Formula, Symmetry, System, Theory, Formation energy with Fermi level in mid gap [eV]
Zn₃TeSe₂, Cc, "substitutional fluorine on the selenium site, 4a (0.39, 0.25, 0.63), allowed μi giving the lowest defect ΔHf", r2SCAN+rVV10 with HSE06 band edges, 1.47